DFT results

DFT-LDA run on Hf6CrSnPb (space group P-6) (remark: doubtful: it includes the strain energy of another functional's geometry) finished: energy of mixing from Hf6CrSn2 and Hf6CrPb2 in the P-62m structure = -0.243 meV/atom